ScGeNO2 in Imma / mBJ / average electron effective mass 0.95 m_e
Ca2Mg3Pd2 in C2/m, +2% biaxial strain in the (001) plane / DFT (PBEsol) (remark: without LO-TO splitting) / highest optical phonon frequency at Γ 280 cm-1
SrPtAs2O8 in C2/m, #12, using the BaPtAs2O8 cell parameters / DFT-LDA / theoretical energy band gap 1.19 eV
K2CaHfS4 in P2/m / DFT (PBEsol) / volume per atom 23.8 Å3/atom